Computed values

Task: estimate the r²SCAN+rVV10 result for UO₂At (space group Cmcm, orthorhombic).
Answer: total magnetic moment per atom 0.0 μB/atom